Computed values

Calculations on TiGa2Al2O8 (C2/m, no. 12) with SevenNet-0 (machine-learned potential) yield an E_f of -2.60 eV atom⁻¹.